Calculations on B4 Mg1 (space group Pnma, orthorhombic) (+2.4% biaxial strain parallel to (001)) with MS-PBEl (remark: doubtful: the gap is so narrow that the bands may be inverted) yield a direction-averaged hole mass mh (harmonic mean) of 0.190 m_e.

Calculations on Ba1 O8 P2 Se1 (space group C2/m, monoclinic) (-3% biaxial strain parallel to (001)) with HSE06 yield a theoretical energy gap of 4.14 eV.

Calculations on C1 O2 (space group C2/c, monoclinic) (at 3 GPa) with r2SCAN+D3(BJ) yield a direction-averaged hole mass mh (harmonic mean) of 2.758 m_e.

With PET-OMat-S (machine-learned potential), we obtain for Pt2Ni3IrAl6 (space group Amm2) a lowest q = 0 optical phonon frequency ν_opt (minus sign if imaginary) of 47.70 cm^-1.

Calculations on Sc5P4S (space group I4/mmm) with r2SCAN yield a volume per atom of 18.6 Å^3/atom.

Calculations on Co3 Si1 (space group Fm-3m, cubic) with LDA yield a near-Fermi-level density of states (DOS, window half-width ≈ 0.2 eV) of 1.793 states/eV per atom, a mean carrier speed at the Fermi energy of 1.684 10⁵ m/s, a spin polarization P close to the Fermi level of -73.44 % and a largest local spin magnetic moment μ_spin of 1.315 Bohr magnetons.

Calculations on Bi1 O2 Sb1 Se1 (space group Cmmm, orthorhombic) (-0.75% biaxial strain parallel to (001)) with B3PW91 yield a theoretical energy gap of 0.92 eV.

With mBEEF, we obtain for La1 O1 S1 (space group Cmce, orthorhombic) (+3.6% [100]/[001] shear strain) a theoretical direct band gap of 2.565 eV.

With CHGNet 0.3.0 (machine-learned potential), we obtain for LiErS2 (space group R-3m) a volume per atom of 20.1 Å^3/atom.

Calculations on Al1 Au1 Se4 Si1 (space group I-4, tetragonal) with TASK yield a theoretical energy gap of 2.23 eV.

With rVV10, we obtain for C8H16N2O8S2 (space group P-1) (at 6 GPa) (remark: doubtful: the cell isn't fully relaxed; without LO-TO splitting) a highest phonon wavenumber at q = 0 (without LO–TO splitting) of 3276 cm^-1.

Calculations on Ca2 Ge1 S4 (space group P21/m, monoclinic) with HSE06 yield a theoretical direct band gap of 3.383 eV.

Calculations on Co1 Pt3 Si4 Y2 (space group P-4m2, tetragonal) with PBEsol yield a transverse acoustic velocity vT in polycrystalline form of 2.501 km/s and a Debye temperature derived from elastic moduli of 329.7 K.

With LDA, we obtain for Al1 In1 N2 (space group C2/m, monoclinic) (remark: doubtful: it includes the strain energy of another functional's geometry) a heat of formation of -0.64 eV atom⁻¹.

With r2SCAN, we obtain for Co4 Ni2 Pd1 Pt1 (space group Cmmm, orthorhombic) (at 10 GPa) a theoretical energy gap of 0.00 eV.

With SOGGA, we obtain for Mn1 Ni2 Pt1 W2 (space group P4mm, tetragonal) (+0.8% biaxial strain parallel to (100)) a net spin moment of 0.00 μB/atom.